Computed values

LAK on r²SCAN geometries run on indium gallium oxide (amorphous, 2 In per 1 Ga), In atom (bonded to 6 O at 2.08 to 2.33 Å), undefected host, quenched structure no. 1 (remark: such values missed their lab check, which had only other elements; a learned potential made the glass) finished: nuclear quadrupole interaction constant C_Q(¹¹⁵In) = 91 MHz
r²SCAN with semicore states run on amorphous In-Ga-Zn-O (In:Ga:Zn = 5:1:6), In atom (bonded to 5 O at 2.03 to 2.21 Å), undefected host, quenched structure no. 4 (remark: such values missed their lab check, which had only other elements; a learned potential made the glass) finished: nuclear quadrupole interaction constant C_Q(¹¹⁵In) = 422 MHz
HSE06 on r²SCAN geometries run on InGaZnO4 with an amorphous structure, In atom (bonded to 5 O; 3.05 Å from the defect) at an O vacancy holding two H (charge 0; as two H on metals; the missing O was bonded to 2 Ga and 1 Zn; nearest metals Ga at 1.9 Å, Zn at 2.1 Å, Ga at 2.5 Å, Ga at 3.1 Å and Zn at 3.4 Å) (remark: such values missed their lab check, which had only other elements; a learned potential made the glass) finished: nuclear quadrupole interaction constant C_Q(¹¹⁵In) = 141 MHz
LAK on r²SCAN geometries run on indium zinc oxide (amorphous, 1 In per 2 Zn), In atom (bonded to 5 O; 3.56 Å from the defect) at interstitial H (charge -1; as a hydroxyl; nearest metals Zn at 2.3 Å, Zn at 2.6 Å, Zn at 2.6 Å, Zn at 2.6 Å and Zn at 2.7 Å) (remark: such values missed their lab check, which had only other elements; a learned potential made the glass; it may ionize in a larger cell; metals trap two of the electrons, and in HSE06 such forms are almost never as stable as charge +1; the sign means little, as η is near 1) finished: nuclear quadrupole interaction constant C_Q(¹¹⁵In) = 153 MHz